At the r²SCAN level, Au$_2$MgSr$_8$ [C2/m] (remark: elastically unstable) shows a ρ of 4.09 g/cm^3.
According to r²SCAN+rVV10, AuCsSe [Cmcm] has a ρ of 6.49 g/cm^3.
According to r²SCAN, tantalum pentoxide [Pmma] has a ρ of 8.43 g/cm^3. In experiments on Ta2O5 (phase not stated), the density is 8.2 g/cm³ (given as specific gravity).
At the r²SCAN level, ScMg2Ag2 [Cmmm] shows a ρ of 4.95 g/cm^3.
According to r²SCAN, IrTi$_3$O [I4/mcm] has a ρ of 8.70 g/cm^3.
At the r²SCAN level, V$_3$TaC$_2$ [Imma] shows a ρ of 8.39 g/cm^3.
At the r²SCAN level, MgZn2-type Ru$_2$Yb shows a ρ of 12 g/cm^3.
At the r²SCAN level, Ba2MgAu4In3 [P-4m2] shows a ρ of 9.07 g/cm^3.
According to r²SCAN, Ag4Te [I4/m] has a ρ of 9.37 g/cm^3.
According to r²SCAN, ZrHf$_2$Sc$_6$ [P$\bar{6}$m2] has a ρ of 5.48 g/cm^3.
At the r²SCAN+rVV10 level, Bi$_2$Zn$_2$Sr [P$\bar{3}$m1] (remark: elastically unstable) shows a ρ of 7.37 g/cm^3.
According to r²SCAN, ZnLa$_2$Ge$_3$ [Fmmm] has a ρ of 6.71 g/cm^3.